Calculated properties

crystal; symmetry; system; method; result
Zr2Cu; I4/mmm; -; DFT (r2SCAN); "middle principal plasma frequency normalised by the highest 1; solar absorption efficiency of a flat surface 39 %; visible light transmission (VLT) at 10 nm film thickness 18 %; −Re(ε)/Im(ε) at a wavelength of 350 nm 0.13; R(350 nm) 45 %; reflectance contrast between polarisations at 350 nm 7 points"
K₃SSe₂; P6̄2m; -; r2SCAN, without spin-orbit coupling, averaged at 300 K, over all directions; average effective mass of holes 1.95 m0
Au₂YZn₃; P6/mmm; -; Eliashberg theory (on r2SCAN's linear response, with PBEsol's spin-orbit correction); "ξ0 (clean limit, r2SCAN + any SOC correction) 105 nm; electron–phonon coupling constant times mean square phonon energy (r2SCAN, including any spin–orbit correction) 78 meV²; Allen-Dynes logarithmic average frequency ωln (r2SCAN, any SOC correction included) 7.7 meV"
Sb₃ScTe₆; R3̄m; -; DFT (r2SCAN); calculated Kane energy EP of the lowest direct interband transition 0.24 eV
Cu₂O₇Pr₄; C2/m; -; r2SCAN+rVV10; atomic volume 15.1 Å³ per atom
Ba2Pb3O8; C2/m; -; DFT (r2SCAN); bulk modulus 87 GPa
La2CrO6; C2/c; temperature: 300, mass of: Cr, mass: 32.1; Boltzmann equation in the hybrid HSE06, with Cr's mass set to 32.1; "average lattice thermal conductivity at 300 K from the Boltzmann transport equation (HSE06, mass of one element changed) 1.87 W/m-K; κL along the highest-κL direction with one element's mass modified (BTE, HSE06, 300 K) 2.31 W/m-K; lowest directional κL at 300 K from the HSE06 phonon Boltzmann transport equation with one element's mass modified 1.12 W/m-K; κL,max/κL,min at 300 K (HSE06 phonon BTE, mass of one element altered) 2.06; average κL without isotope scattering at 300 K (HSE06 BTE, one element's mass modified) 1.87 W/m-K; average fractional linewidth Γ/ω at T = 300 K from the HSE06 phonon BTE with a fictitious mass for one atomic species 4.48 %"
Ga₃GeSr; I4mm; -; isotropic Eliashberg theory in r2SCAN; superconducting transition temperature from isotropic Eliashberg theory 0.7 K
RuSc₂Zn₃; P6₃/mmc; spin-orbit: if heavy; linear response in r2SCAN; electron-phonon coupling constant 0.67
Pd₂Se; Pnma; -; r2SCAN+rVV10; "hyperbolic bandwidth 0.00 eV; chroma √(a*² + b*²) 3; CIELAB lightness 79; redness (a*) 2; b* value 3; plasma energy (minimum over polarisation directions) 2.21 eV"
Cr₈Fe₃MgO₁₆; P4̄m2; -; r2SCANh; heat of formation -2.38 eV atom⁻¹
Fe4Ni5Zn; Pmmm; -; DFT (r2SCAN); "crystal density 8.57 g/cc; energy above the lowest-energy combination of other phases 20 meV atom⁻¹; atomization energy per atom 4.45 eV atom⁻¹; D(EF) 0.51 per eV per atom"
AgGaSe₃Zn; Cm; -; AMSET without the carriers' screening of phonons (r2SCAN's bands fitted to HSE06's, with spin-orbit coupling); "μh (AMSET, 600 K) 14 cm² V⁻¹ s⁻¹; AMSET-predicted Seebeck coefficient α at nh = 10¹⁹ cm⁻³ and T = 600 K 436 μV K⁻¹; hole mobility μh at 600 K along the second-highest-mobility axis (AMSET) 5 cm² V⁻¹ s⁻¹; hole POP scattering rate at 600 K (undoped crystal) 149.6 per ps; polar optical phonon (POP) fraction of intrinsic hole scattering at 600 K 88 %; electrical conductivity σ computed with AMSET for 10¹⁹ cm⁻³ hole doping at 600 K 19 S/cm"
Ti2Ni-type Mg₂Pd; -; -; DFT (r2SCAN); bulk modulus 75 GPa
zircon-type scandium vanadate; -; -; a calculation of effective masses (r2SCAN on HSE06's structure, without spin-orbit coupling); "energy of the lowest opposite-spin conduction state above the conduction band minimum 0.00 eV; interband spacing to the next-higher band at the electron band edge 0.89 eV; closest approach in energy of the top valence band to the next lower band around the VBM 0.17 eV; hole effective mass in the lightest direction 3.06 m0; maximum eigenvalue of the hole effective-mass tensor 6.13 m0; energy separation between the VBM and the opposite-spin valence band edge 0.00 eV"
GaSc₄Zn₃; R3̄m; -; anisotropic Eliashberg theory in r2SCAN; r2SCAN superconducting critical temperature from the anisotropic Eliashberg equations 0.0 K